Compound; Symmetry; Case; Method; Remark; Electron effective mass m* [m_0]; lab value
monoclinic Y3AlO6; Cm; -; DFT-PBE; -; 0.48; -
rhombohedral Pb2HgGa2O6; R-3m; -; PBE+D3; -; 0.35; -
rhombohedral ZrSiC2; R3m; -; DFT (LDA); -; 0.48; -
InGaSeTe; -; 2D form; SCAN; -; 0.16; -
cubic Sr2InVO6; Fm-3m; same cell size and shape as Sr2InTaO6; DFT-PBE; -; 2.19; -
trigonal W2MoO9; P-3m1; uniaxially strained by +0.8% along [0001]; DFT-PBEsol; doubtful: the gap is so narrow that the bands may be inverted; 0.22; -
monoclinic MgZn3O4; Pm; sheared by +4.5% between the [100] and [001] axes; DFT (LDA); -; 0.20; -
anti-Ruddlesden-Popper Sr4P2O; -; (001) plane strained biaxially by +1.5%; PBE+D3; -; 0.26; -
InGaS2; P-6m2; -; PBE+D3(BJ); -; 0.16; -
monoclinic GaAlO3; Cm; (001) plane strained biaxially by -1%; PBE+D3(BJ); -; 0.32; -
rhombohedral Ba2AsTaS6; R-3; -; DFT-PBE; -; 0.17; -
rhombohedral LiBiO2; R-3m; -; revPBE+D3(BJ); -; 0.38; -
tetragonal SrAl2HfO6; P4/mmm; -; DFT (LDA); -; 0.55; -
Sc3Ga2AlN6; Cm; at 8 GPa; r²SCAN+D3(BJ); -; 0.73; -
cinnabar (HgS); P3221; -2.25% biaxial strain in the (10-10) plane; LDA (VWN); -; 0.84; unstrained HgS (β, F-43m): electron mass = 0.028 m_e
orthorhombic SrAl2Se4; Cccm; same cell size and shape as SrGa2Se4; DFT-PBEsol; -; 0.21; -
beta-germanium nitride; P63/m; (0001) plane strained biaxially by +2%; DFT-PBE; -; 0.21; -
monoclinic ScSbSeTe2; Cm; -; PBE+D3(BJ); -; 0.53; -
rhombohedral Ge3Si3N8; R-3m; (0001) plane strained biaxially by +1.5%; PBE+D3(BJ); -; 0.32; -
trigonal In3AlGa2P6; P31m; -; vdW-DF-cx; -; 0.14; -
tetragonal HfZr2SnO8; I-4; -; DFT-PBEsol; -; 0.90; -
TiO2(B); C2/m; +1.5% uniaxial strain along [010]; DFT-PBEsol; -; 2.21; unstrained TiO2 (anatase, I41/amd): electron mass = 1 m_e (approximate)
double perovskite Cs2AgAsCl6; -; -; DFT-PBE; -; 0.34; -
orthorhombic LiSbWO6; Imma; -; DFT-r2SCAN; doubtful; 2.01; -